{"formula": "In4Se5S", "sg": "I-4m2, #119", "case": "point defect Cu_i", "xc": "r2SCAN+rVV10", "volume that one added Cu atom takes up [Å³]": 2.0, "change of the cell's net moment with one Cu atom added [μB]": 0.00}